{"compound": "intermetallic Ba3SrCa2Mg2", "space_group": "Immm", "method": "PET-MAD-S 1.6 (machine-learned potential)", "ΔH_mix relative to Ba3Sr3Mg2 (Immm) and Ba3Ca3Mg2 (Immm) [meV/atom]": 2.285}